DFT results

| formula | case | theory | remark | favored charge state with the Fermi energy at the 4H-SiC VBM [e] | q(EF = EC), 4H-SiC [e] |
|---|---|---|---|---|---|
| near-interfacial C_i defect in the SiO2-on-4H-SiC(11-20) structure | 0.7 Å into the amorphous SiO2 from interface 2, bonded to 1 C + 1 O at charge +2, bonded to 1 C + 1 O + 1 Si at charge -2 | HSE06 | one site in one model; shallow levels aren't counted | 2 | -1 |